cubic ZrRh2Zn intermetallic (Fm-3m, #225) by PBEsol → electrical resistivity at 300 K 15 uOhm cm
tetragonal Sc2HfIn3 intermetallic (P4/mmm, #123) by r²SCAN → electrical resistivity at 300 K 24 uOhm cm
tetragonal ordered SrAgSi0.5Ge0.5 (P4mm, #99) by r²SCAN → electrical resistivity at 300 K 38 uOhm cm
hexagonal Zr3Rh2AuAl3 intermetallic (P-62m, #189) by PBEsol → electrical resistivity at 300 K 36 uOhm cm
tetragonal AgPtPd2 intermetallic (P4/mmm, #123), at the lattice parameters of MgPtPd2 by r²SCAN → electrical resistivity at 300 K 6 uOhm cm
trigonal Mo3IrCuAl3 intermetallic (P3m1, #156) by PBEsol → electrical resistivity at 300 K 53 uOhm cm
tetragonal TiPtPd2 intermetallic (P4/mmm, #123) by PBEsol → electrical resistivity at 300 K 10 uOhm cm
hexagonal ordered ScTe0.5Se0.5 (P-6m2, #187), +3% strain applied along the [0001] axis by r²SCAN → electrical resistivity at 300 K 54 uOhm cm
Lu3Zr2N4 (P-3m1), on the lattice of Y3Zr2N4 by r²SCAN → electrical resistivity at 300 K 69 uOhm cm
hexagonal V2NAs (P63/mmc, #194) by r²SCAN → electrical resistivity at 300 K 62 uOhm cm
orthorhombic Mo5Pt3 intermetallic (Cmmm, #65) by PBEsol → electrical resistivity at 300 K 25 uOhm cm
cubic HfAgZn2 intermetallic (F-43m, #216) by PBEsol → electrical resistivity at 300 K 21 uOhm cm
hexagonal AlZr3 intermetallic (P-6m2, #187), at the lattice parameters of MgZr3 by PBEsol (remark: doubtful) → electrical resistivity at 300 K 147 uOhm cm [experiment: unstrained AlZr3 (Pm-3m): resistivity 93 μΩ cm (293 K)]
hexagonal ZrSe (zirconium selenide) (P63/mmc, #194) by PBEsol → electrical resistivity at 300 K 28 uOhm cm
fluorite-type CoSi2 (Fm-3m), +1% biaxial strain in the (001) plane by PBEsol → electrical resistivity at 300 K 9 uOhm cm [experiment: unstrained CoSi2 (fluorite, Fm-3m): resistivity 15 μΩ cm (298 K, approximate)]
tetragonal Ir2RhCu intermetallic (I-4m2, #119), at the lattice parameters of Ir2RhPt by PBEsol → electrical resistivity at 300 K 16 uOhm cm
Y2PtAu (P4/mmm) by PBEsol → electrical resistivity at 300 K 25 uOhm cm
hexagonal Mg3Sc3Rh2 intermetallic (P-62m, #189) by PBEsol → electrical resistivity at 300 K 38 uOhm cm
tetragonal ordered Hf0.5Zr0.5Zn (P4/mmm, #123) by PBEsol (remark: doubtful) → electrical resistivity at 300 K 25 uOhm cm
RhPd (P-3m1) by r²SCAN → electrical resistivity at 300 K 16 uOhm cm
hexagonal Rh3Al intermetallic (P63/mmc, #194), at the lattice parameters of Rh3In by PBEsol → electrical resistivity at 300 K 51 uOhm cm
tetragonal iridium monoboride (P4/nmm, #129) by PBEsol → electrical resistivity at 300 K 15 uOhm cm
tetragonal SrNiSiN (P4/nmm, #129), at the lattice parameters of SrNiGeN by PBEsol → electrical resistivity at 300 K 49 uOhm cm
tetragonal HfGa2Al intermetallic (I4/mmm, #139) by r²SCAN → electrical resistivity at 300 K 13 uOhm cm